DFT results

DFT-r2SCAN run on ordered Sn0.125Si0.375Ge0.5 in P-43m, neutral Ge vacancy defect (Vac(Ge)), 32-atom supercell, referenced to the pure elements finished: formation energy = 2.41 eV
SCAN run on ordered Sn0.25Si0.75O2 in C2, neutral O vacancy defect (Vac(O)) (site 2 of 4), 24-atom supercell, referenced to the pure elements (remark: doubtful: it includes the strain energy of another functional's geometry) finished: formation energy = 5.49 eV